DFT results

## Al3 O6 Ti1 (R3)
MACE-MPA-0 (machine-learned potential) results
mean atomic volume: 9.2 Å3/atom

## Co3Ni4Si4 (P3m1)
DFT (LDA) results
mean atomic volume: 10.7 Å3/atom

## Cs1 N1 S1 (Amm2)
PBEsol+D3(BJ) results
mean atomic volume: 23.0 Å3/atom

## ThB12 (Fm-3m), -1.2% biaxial strain in the (111) plane
DFT-r2SCAN results
mean atomic volume: 8.3 Å3/atom